Simulation summary

When adsorbed ZrCl₄ on Si(111):CH₃ with every surface Si site bearing one CH₃ (0.87 intact molecules per nm²) is calculated with r2SCAN+rVV10, the smallest interatomic distance between non-bonded adsorbate Zr and surface C atoms is 3.78 Å and the largest Δd(Zr-Cl) on adsorption is 0.005 Å.